Computed values

TaPd5 (space group Cmmm) by r2SCAN → maximum first-shell Ta–neighbour separation r_max 2.798 Å